Q: What does r2SCAN meta-GGA give for La2AgAuO6 [C2/m]?
A: The formation energy from the elements is -2.0 eV atom⁻¹.

Task: estimate the r2SCAN meta-GGA result for GaHSe [P42/mmc, No. 131].
Answer: formation energy from the elements -0.2 eV atom⁻¹

Q: What does r2SCAN meta-GGA give for LaGdAl2O6 [R32, No. 155]?
A: The formation energy from the elements is -3.6 eV atom⁻¹.

Q: What does HSE06 hybrid DFT give for β-AgBiSe2?
A: The formation energy from the elements is -0.3 eV atom⁻¹.
In the lab, AgBiSe2 (P-3m1) shows a formation enthalpy of -94.1 kJ/mol (298 K, EMF).

Q: What does r2SCAN meta-GGA give for MgMoO4 [R-3c, No. 167]?
A: The formation energy from the elements is -2.5 eV atom⁻¹.
In the lab, MgMoO4 (monoclinic, C2/m) shows a formation enthalpy of -1400.4 kJ/mol (298 K).

Q: What does r2SCAN+rVV10 give for Mg2Hf2Te4IBr3 [P3m1, No. 156]?
A: The formation energy from the elements is -1.3 eV atom⁻¹.

Task: estimate the r2SCAN+rVV10 result for In2Te4S [P-1, No. 2].
Answer: formation energy from the elements -0.4 eV atom⁻¹

Q: What does vdW-DF3-opt2 give for Na4Li2GeSbS2 [P42/mcm]?
A: The formation energy from the elements is -0.8 eV atom⁻¹.

Q: What does HSE06 hybrid DFT give for BaPdO3 [P63cm, No. 185]?
A: The formation energy from the elements is -1.5 eV atom⁻¹.

Q: What does r2SCAN meta-GGA give for Be2PdSe3 [P42/mmc, No. 131]?
A: The formation energy from the elements is -0.7 eV atom⁻¹.

Q: What does r2SCAN+rVV10 give for Na4TeI2 [I4/mmm, No. 139]?
A: The formation energy from the elements is -1.2 eV atom⁻¹.

Q: What does r2SCAN+rVV10 give for Na3Cu3SeS2 [Pmmn, No. 59]?
A: The formation energy from the elements is -0.7 eV atom⁻¹.

Task: estimate the r2SCAN meta-GGA result for Ca4Sc3N5 [R-3m, No. 166].
Answer: formation energy from the elements -1.5 eV atom⁻¹

Q: What does r2SCAN+rVV10 give for Sn2Te3 [R-3m]?
A: The formation energy from the elements is -0.2 eV atom⁻¹.

Task: estimate the r2SCAN meta-GGA result for Hf2Zr3C3 [P63/mmc].
Answer: formation energy from the elements -0.8 eV atom⁻¹

Q: What does r2SCAN+U give for Cu2Pd3O5 [Cccm, No. 66]?
A: The formation energy from the elements is -0.8 eV atom⁻¹.